DFT results

[r2SCAN + Landauer transport] B1-TaN(111)/fcc-Al(111) interface with N-terminated TaN, from bottom to top, interface supercell of 13:16 surface cells, strain no more than 0.4%, close-packed rows 14° off those of the crystal before (remark: this method missed its lab check on sharp joins of pure metals; an idealized interface; a layer is distorted or partly rebuilt): RA product = 4.73 fΩ m², G/A (Landauer) = 0.1856 ×10¹⁵ S/m²
[DFT-HSE06] monoclinic O2Zr, oxygen-site selenium, at the O site with 3 Zr neighbors (average distance 2.09 Å), spin moment 0 μB in the +4 charge state and 1 μB in the +3 charge state, with the +4 charge state in a metastable structure (remark: it has rearranged away from the named sites; one charge is never the lowest (negative U)): E(3+/4+) - E_VBM = 2.14 eV, E_CBM - E(3+/4+) = 3.15 eV
[DFT-r2SCAN] C in Fd-3m, #227, Si_C at the extrinsic Frank partial, Burgers vector 1/3⟨111⟩, line along ⟨110⟩, fault plane (111), core structure: 5/7 ring, with every atom fourfold, one defect per 10.1 Å of line: shortest interatomic distance from Si in the bulk crystal (charge state 0) = 1.72 Å, Löwdin charge of Si in the bulk, charge state 0 = 1.27 e, ΔV_rel (bulk, q = 0) = 9.0 Å3
[r2SCAN on r2SCAN+rVV10 geometries] a free-standing (010) film of 6 cation layers cut from polar orthorhombic (Pca21) ZrO2, polar axis c, 2×1 cell, bare, doped with 1 Si for Zr per 54 Å² cell, dopants in the second cation layer (remark: not checked against measurements): reaction energy for Si doping from alpha-cristobalite, expelling monoclinic-phase ZrO2 = 0.757 eV per Si, change in vacuum-level offset upon doping (face nearer the dopants minus far face) = -0.31 eV
[DFT-r2SCAN] wurtzite BeO in P63mc, F on O's site, net spin 1 μB at charge -2 and 0 μB at charge -3, in a metastable form at charge -2 (remark: it has rearranged away from the named sites; one charge is never the lowest (negative U); such energies were too low in their lab check): vertical photoionisation energy for electron release from charge state -3 = 3.22 eV, vertical PL energy, valence band hole captured by the defect at q = -3 = 5.34 eV
[PBEsol on rescaled r2SCAN geometries] OsSi in Pm-3m, #221, isolated 0.44 nm thick (100) slab, conduction along [011] at 300 K, 3 layers of atoms, each face ending in silicon (remark: not checked against measurements): width-normalized ballistic conductance = 4.82 G₀/nm, ballistic conductance per unit cross-sectional area = 0.847 ×10¹⁵ S/m², (G_bal/A)/(G_bal/A)_bulk = 1.80, relative conductivity σ/σ_bulk (constant-τ approximation, same τ for both) = 0.977
[DFT-PBEsol] bare silicon (001) surface with a 2×1 reconstruction, band of the bend of GeH bonded to three Si (2 modes per cell) at the reacting site after the step NH3(g) → NH2* + H* (at neighbouring atoms of two dimers in one row (bare Ge and bare Ge)), cell covering 2.4 square nanometres (remark: not checked against measurements; the product may have lower forms): integrated IR absorption intensity per cell, polarised along the surface normal = 0.2 km/mol
[DFT-r2SCAN] amorphous InGaZnO4 (a-InGaZnO4), O atom (bonded to 2 In and 1 Ga; 3.11 Å from the defect) at an O vacancy with one H 2.3 Å away (charge +1; as H on metal; the missing O was bonded to 1 In, 1 Ga and 2 Zn; the metals nearest to the vacant site are Ga at 2.0 Å, Zn at 2.2 Å, Zn at 2.4 Å, In at 3.0 Å and Ga at 3.1 Å) (remark: such values missed their lab check; a learned potential made the glass): ¹⁷O QCC (C_Q) = 4.03 MHz, EFG asymmetry parameter η = 0.29
[optB86b-vdW on r2SCAN geometries] Al in Fm-3m, #225, substitutional hafnium (remark: not checked against measurements): dissolution energy of Hf, referenced to bulk Hf = -0.82 eV
[B3LYP-D4/C-PCM with 12 explicit outer waters] [TeO(C2H5NO2)(OH)2(H2O)] species in an aqueous medium, square pyramidal, singlet, ligand bound by 1 carboxyl O, protonated at amine N; ligand, in any protonation state: glycinate: average Te–O bond distance for coordinated carboxy groups = 2.627 Å, average Te–O distance to the oxo ligands = 1.875 Å, mean tellurium–oxygen distance for coordinated OH⁻ = 2.005 Å, average Te–OH₂ bond length = 2.586 Å, count of donated hydrogen bonds to outer-sphere water = 5, number of hydrogen bonds accepted from outer-sphere water molecules = 7
[DFT-r2SCAN] non-crystalline In-Ga oxide of metal composition In:Ga = 2:1, In atom (neighbours O at 2.13, 2.16, 2.19 and 2.20 Å; H at 1.83 Å; nearest metal Ga at 3.04 Å; 1.82 Å from the defect) at an O vacancy holding one H (charge -1; as H on metal; the missing O was bonded to 4 In; nearest metals In at 2.0 Å, In at 2.2 Å, In at 2.4 Å, In at 2.6 Å and Ga at 3.4 Å) (remark: not checked against measurements; a learned potential made the glass; it may ionize in a larger cell; metals trap two of the electrons, and in HSE06 such forms are almost never as stable as charge +1; includes a lasting rearrangement of the glass; without the cell's charged background, about 0.2 eV higher per unit of positive charge; with the core hole its sign may differ): In 1s binding energy shift in the initial-state approximation, relative to the In mean in the pristine film = 0.93 eV, change in the atom's initial-state In 1s binding energy on introducing the defect = 0.76 eV
[LAK on r2SCAN geometries] Na-doped ZnSe (F-43m, 6.9×10²⁰ cm⁻³, 3.12% of Zn sites substituted), periodically repeated neutral dopants, lattice constants fixed at the undoped r2SCAN values, no SOC (remark: not checked against measurements): free-hole-to-acceptor ratio p/N_A = 1
[DFT-HSE06] wurtzite AlN, aluminum-site tungsten, net spin moment: 0 μB for charge +3, 1 μB for charge +2 (remark: such values missed their lab check): relaxation energy in charge state +3, from the equilibrium geometry of charge state +2 = 0.82 eV, S_HR in charge state +3, from the geometry of charge state +2 = 14, effective phonon energy at charge +3, +3/+2 configuration coordinate = 50 meV, relaxation energy in charge state +2, from the equilibrium geometry of charge state +3 = 0.80 eV, S_HR in charge state +2, from the geometry of charge state +3 = 14, effective phonon energy at charge +2, +3/+2 configuration coordinate = 48 meV
[DFT-r2SCAN] non-crystalline In-Zn oxide of metal composition In:Zn = 2:1, O atom (bonded to 4 In; 2.59 Å from the defect) at interstitial H (charge -1; as H on metal; nearest metals In at 1.8 Å, In at 1.8 Å, In at 3.2 Å, In at 3.5 Å and In at 3.6 Å) (remark: not checked against measurements; a learned potential made the glass; usually not the lowest form at this charge; includes a lasting rearrangement of the glass; without the cell's charged background, about 0.2 eV higher per unit of positive charge; with the core hole its sign may differ): O 1s binding energy shift in the initial-state approximation, relative to the O mean in the pristine film = 0.18 eV, change in the atom's initial-state O 1s binding energy on introducing the defect = 0.03 eV
[DFT-r2SCAN] CdS in P6_3mc, #186, wurtzite phase, under pure shear stress on the (10-10) plane in the [-12-10] direction: change in volume when sheared to 1.4% strain = 0.0 %, change in volume when sheared to 3.5% strain = -0.1 %, change in volume when sheared to 7% strain = -0.3 %, change in volume when sheared to 10.5% strain = -0.6 %, change in volume when sheared to 14% strain = -1.2 %, change in volume when sheared to 17.5% strain = -1.9 %
[RPBE] Ni in Fm-3m, #225, phosphorus in an interstitial position, 1 bar P2 atmosphere, ferromagnetic host, assuming solid solution only with no compound formed (remark: not checked against measurements): log₁₀ c_eq (dissolved P atoms per host atom, T = 100 °C) = -11.1, log₁₀ c_eq (dissolved P atoms per host atom, T = 400 °C) = -8.4, log₁₀ c_eq (dissolved P atoms per host atom, T = 800 °C) = -7.1
[harmonic transition-state theory on RPBE//rev-vdW-DF2] reaction Ni(tmeda)Cl2* → NiCl2* + tmeda* on Ni/Si-terminated NiSi(111) precovered with 2.6 H per nm², 1.54 nm² cell, tmeda: tetramethylethylenediamine (remark: an adsorbed state may be short-lived; the path may rise further; only an estimate, as no saddle converged; may be too fast, as any rise to the separated fragments isn't counted; may be bound too weakly, as this method favours another spin): log10 of the rate constant of the forward reaction in s⁻¹ at 200 °C = 10.2, log10 of the rate constant of the forward reaction in s⁻¹ at 300 °C = 10.6, log10 of the rate constant of the forward reaction in s⁻¹ at 400 °C = 10.9
[RPBE on r2SCAN geometries] SiTi in Pnma, #62, cadmium diffusing by the vacancy mechanism, substituting for Si, with an Si vacancy partner, cell setting b < c < a, rich conditions bounded by the elemental phases or by spontaneous vacancy formation, other compounds neglected (remark: the same calculation in r2SCAN missed its lab check; an upper bound; diffusion in real samples may be far faster): activation energy for diffusion including vacancy formation in the titanium-rich limit = 3.85 eV, activation energy for diffusion including vacancy formation in the silicon-rich limit = 5.33 eV
[r2SCAN+rVV10] α-cristobalite SiO2(101) with 4.9 single silanols per nm², band of the O-H stretch of hydrogen-bonded OH bonded to Hf and Si (one mode per cell) at the reacting site before the step O-HfBr3* + H2S → O-HfBr2(SH)* + HBr (earlier: HfBr4 binds at O-H and loses Br as HBr), 1.6 nm² cell (remark: such values missed their lab check in r2SCAN+rVV10): harmonic vibrational frequency = 3511 cm^-1, harmonic wavenumber ν̃ of the deuterated analogue (D instead of H) = 2557 cm^-1
[rev-vdW-DF2] reaction NiCl2* → NiCl* + Cl* on Ni-terminated δ-Ni2Si(100) (axes b < a < c) precovered with 5.7 Cl per nm², 1.05 nm² of surface per periodic cell (remark: the saddle has no imaginary mode on a rigid slab): transition-state Ni–Cl bond length for the bond being broken = 3.91 Å, transition-state net Bader charge of the adsorbate = -0.74 e, zero-point vibrational energy correction to the forward reaction barrier = -0.01 eV
[r2SCAN on HSE06 geometries] m-HfO2, magnesium–scandium defect pair (Mg_Hf–Sc_Hf), charge 0, spin 1/2, about C1 symmetry, nucleus: O with 2 Hf at 2.01 to 2.09 Å and 1 Sc at 2.10 Å, 2.56 Å from the atom with the most spin (remark: in a test radical the isotropic part was over 25% off the all-electron value): isotropic part of the ¹⁷O hyperfine tensor = -15.7 MHz, uniaxial hyperfine constant b of the oxygen-17 nucleus (A∥ = a + 2b) = -12.4 MHz
[rev-vdW-DF2] reaction TiCpCl3* + H* → TiCpCl2* + HCl* on Al-terminated Al3Ti(110) precovered with 17.1 H per nm², 1.4 nm² of surface per periodic cell (remark: this method missed its lab check on clean surfaces' barriers; the layer rearranges into a higher form than its reference, and a lower one may exist; the search may have missed a lower arrangement of the layer; the clean surface's value is doubtful; it binds differently on the clean surface): ΔE_TS relative to the clean surface (gas-phase reference for both) = 1.47 eV
[HSE06 ΔSCF] Al2O3 on In3GaZn2O8 (both amorphous), O atom (bonded to 1 H at 1.00 Å and 2 Al at 1.80 to 1.83 Å; bonded to the added H; 2.0 Å into the amorphous Al2O3 from the interface) at an O vacancy with added 2 H (charge +4; 0.3 Å into the amorphous In3GaZn2O8 from the interface) in a stack (remark: atoms' shifts narrowly missed their lab check; one small model of the interface; includes a wider rearrangement of the stack; an unsure alignment; the passivant doesn't stay bonded at the defect; a lower structure may be missing): O 1s core-level shift with respect to the mean binding energy in the interior of a-Al2O3 without the defect = 2.39 eV
[r2SCAN+rVV10] tetragonal SrTiO3(001) surface with TiO2 termination, bare to begin with, plus 7.4 adsorbed HF per nm², simulation cell with a 1.21 nm² cross-section parallel to the surface (remark: a rebuilt layer, which a real surface needn't reach): mean atoms-in-molecules (AIM) charge by Bader partitioning for added H with O coordination number 1 = 0.63 e, mean H-O bond length for added H bonded to 1 O = 0.976 Å
[harmonic transition-state theory on r2SCAN+rVV10//rev-vdW-DF2] reaction IrCl(CO)* → IrCl* + CO* on Si-terminated IrSi(011) (axes b < a < c) precovered with 2.5 Cl per nm², 1.57 nm² of surface per periodic cell (remark: the same calculation in rev-vdW-DF2 missed its lab check on clean surfaces' barriers; an adsorbed state may be short-lived): log10 of the rate constant of the forward reaction in s⁻¹ at 200 °C = 0.7, log10 of the rate constant of the forward reaction in s⁻¹ at 300 °C = 2.8, log10 of the rate constant of the forward reaction in s⁻¹ at 400 °C = 4.3
[rev-vdW-DF2] H adatom on Ru(10-15) at an initial EtCp coverage of 1.8 nm⁻², 1.69 nm² of surface per periodic cell (remark: this method missed its lab check on clean surfaces; the clean surface's cell may differ in width): shift in adsorption energy vs. the clean surface (positive if weaker) = -0.05 eV
[DFT-r2SCAN] Pt in Fm-3m, in tension along [111], other stresses relaxed (remark: a lower, probably false magnetic state was set aside; sensitive to the electronic smearing): true tensile stress at 1% strain = 1.40 GPa, true tensile stress at 2.5% strain = 3.60 GPa
[DFT-r2SCAN] amorphous In-Zn oxide (In:Zn = 1:2), Zn atom (bonded to 4 O at 1.87 to 2.23 Å), defect-free, quenched sample 7 (remark: such values missed their lab check; a learned potential made the glass; the sign means little, as η is near 1): C_Q (e²qQ/h) of ⁶⁷Zn = -31.9 MHz, EFG asymmetry parameter η = 0.91
[harmonic transition-state theory on r2SCAN+rVV10//rev-vdW-DF2] Mo(NH3)(PF3)2_ads → Mo(NH3)(PF3)_ads + PF3_ads on Mo2N(001) (β phase, Mo/N surface termination) (remark: the same calculation in rev-vdW-DF2 missed its lab check on barriers; the path may rise further; only an estimate, as no saddle converged; further bonds break past the saddle): log10 of the rate constant of the forward reaction in s⁻¹ at 200 °C = 6.8, log10 of the rate constant of the forward reaction in s⁻¹ at 300 °C = 8.2, log10 of the rate constant of the forward reaction in s⁻¹ at 400 °C = 9.2, base-10 logarithm of the per-site reverse rate constant in s⁻¹ at 300 °C and unit coverages = 13.1
[TASK] Ge vacancy near the SiO2/Si0.5Ge0.5(001) interface (Si0.5Ge0.5 strained to Si), distance into Si0.5Ge0.5 from interface 2: 9.0 Å, first coordination shell of 2 Ge and 2 Si (remark: one site in one model; a nearby site is lower; a lower state of another sort isn't counted; not converged with the cell's size; the same calculation in HSE06 missed its lab check): 0/-1 trap level above the Si0.5Ge0.5 valence band edge = 0.09 eV, -1/-2 trap level above the Si0.5Ge0.5 valence band edge = 0.20 eV
[RPBE] Si-site C at the commensurate tetragonal MoSi2(110)/TiN(111) heterointerface, N-terminated on the TiN side, one solute per 0.71 nm² of interface, lattice-matched at 4:9 surface cells with a 0.1° twist, mismatch strain of 0.9% and 0.6% taken up by TiN (remark: the same calculation in r2SCAN missed its lab check; an idealized interface, with no sites tried inside the TiN; the fracture surfaces are metastable): change in ideal work of separation per segregant atom, Rice-Wang thermodynamic model, segregant on the MoSi2 fracture surface (negative if embrittling) = -0.52 eV
[harmonic transition-state theory on RPBE//rev-vdW-DF2] the reaction Al(CH3)3Cl* + Rh(CO)2* → Al(CH3)2Cl* + Rh(CH3)(CO)2* on Rh(100) (remark: the path may rise further; only an estimate, as no saddle converged; further bonds break past the saddle): base-10 logarithm of the per-site reverse rate constant in s⁻¹ at 300 °C and unit coverages = 1.8